At the derived from G0W0 from r2SCAN level, Zn2SnGeAs4 (#82) (start: r²SCAN) shows a calculated G0W0 bandgap mismatch relative to a target of 0.8 eV of 0.02 eV.
According to derived from G0W0 from r2SCAN, RbGa3 intermetallic (#119) (start: r²SCAN) has a calculated G0W0 bandgap mismatch relative to a target of 0.8 eV of 0.27 eV.
At the derived from G0W0 from r2SCAN level, Ge3As2Te6 (#166) shows a calculated G0W0 bandgap mismatch relative to a target of 0.8 eV of 0.54 eV.
According to derived from G0W0 from r2SCAN, rhombohedral GeTe (start: r²SCAN) has a calculated G0W0 bandgap mismatch relative to a target of 0.8 eV of 0.04 eV.